Calculated properties

Q: What does PBEsol give for ScYAl2O6 (P4/mmm)?
A: The enthalpy of formation is -3.2 eV atom⁻¹.

Task: estimate the PBEsol result for tetragonal TaRuCoAl (P4mm) (biaxially strained by -0.75% in the (001) plane) (remark: without LO-TO splitting).
Answer: highest-frequency Γ mode without LO–TO splitting 373 cm⁻¹

Task: estimate the PBE result for trigonal GaBP2 (P3m1) (uniaxial [0001] strain of +2%).
Answer: a 3.516 Å, cell length c 6.077 Å, D_calc 3.637 g/cm³, ⟨d_NN⟩ 2.104 Å, shortest P nearest-neighbour distance 2.007 Å and distance from phosphorus to the furthest atom in its first coordination sphere 2.404 Å

Q: What does PBEsol give for rhombohedral NiRu (R-3m) (cell parameters taken from NiCu)?
A: The DOS within ~0.2 eV of E_F is 1.098 states/eV per atom, the average electron speed at the Fermi level is 4.255 10⁵ m/s and the largest atomic spin magnetic moment is 0.000 μB.

Task: estimate the WC result for cubic SrTiO3 (Pm-3m) (-1.5% biaxial strain in the (001) plane).
Answer: strain energy 7.019 meV per atom and average in-plane stress (σ_xx + σ_yy)/2 (tensile > 0) -6.385 GPa

Task: estimate the PET-OMat-S (machine-learned potential) result for hexagonal Lu2GaP3 (P-6m2) (remark: doubtful: the cell is unstable against strain in DFT).
Answer: elastic modulus C11 133.7 GPa, elastic modulus C12 49.13 GPa, elastic modulus C13 42.35 GPa, elastic modulus C33 175.5 GPa and elastic modulus C44 -3208 GPa

Q: What does RPBE give for trigonal ordered Si0.5Ge0.5 (P3m1) (uniaxial [1-100] strain of -1%)?
A: The calculated minimum vertical band gap is 0.640 eV.

Task: estimate the LDA result for tetragonal BaCaW2O8 (I-4) (biaxially strained by -0.5% in the (001) plane).
Answer: strain energy 0.323 meV per atom and average in-plane stress (σ_xx + σ_yy)/2 (tensile > 0) -0.754 GPa

Q: What does r2SCAN+D3(BJ) give for AuO2F6 (P-1) (-3% uniaxial strain along [100]) (remark: doubtful: the average over energy may be far from the value at the Fermi level itself, and can even change the other way)?
A: The DOS within ~0.2 eV of E_F is 0.666 states/eV per atom.

Q: What does PBE+D4 give for In6GaAlN8 (P3m1) (remark: doubtful: it includes the strain energy of another functional's geometry)?
A: The enthalpy of formation is -0.3 eV atom⁻¹.

Q: What does PET-OMat-S (machine-learned potential) give for trigonal PdMnSbBi (P3m1) (+1.5% biaxial strain in (0001), no Poisson relaxation)?
A: The strain energy is 4.218 meV per atom and the average in-plane stress (σ_xx + σ_yy)/2 (tensile > 0) is 1.926 GPa.

Task: estimate the LDA result for orthorhombic TiNbSi2 (Pmmm) (uniaxial [010] strain of -1.5%).
Answer: volume 15 A^3/atom

Task: estimate the r²SCAN result for monoclinic BaNi2As2 (C2/m) (biaxially strained by +0.8% in the (001) plane).
Answer: DOS within ~0.2 eV of E_F 0.657 states/eV per atom

Task: estimate the LDA result for brookite (titanium dioxide) (uniaxial [001] strain of -3%) (remark: doubtful).
Answer: electron effective mass m* 1.61 m0
When unstrained TiO2 (anatase, I41/amd) is measured, the electron mass is 1 m_e (smallest effective mass, slightly oxygen-deficient).

Task: estimate the PBEsol result for CdZn3S2Se2 (R3m) (+2.4% biaxial strain in the (11-20) plane, other dimensions held).
Answer: strain energy 11.77 meV per atom and average in-plane stress (σ_xx + σ_yy)/2 (tensile > 0) 3.380 GPa

Q: What does r²SCAN give for InBAsSb (R3m)?
A: The enthalpy of formation is 0.1 eV atom⁻¹.